| Formula | System | Functional | Remark | Energy of the transition state relative to the neutral dangling bond alone, H2 in the gas and an electron at the conduction edge of Si0.75Ge0.25 [eV] |
|---|---|---|---|---|
| SiO2/Si0.75Ge0.25(110) strained to Si | Si dangling bond (backed by three Si, a centre of the Pb family) near the interface, 0.7 Å into the Si0.75Ge0.25 from interface 2, total charge -1, reaction: Si-H + H in a bond of the channel → bare Si + H2 | HSE06 | one path at one site in one model; the bonds that change differ from those named; a higher saddle may be missing; a lower spin state wasn't relaxed; this method missed its lab check | 1.71 |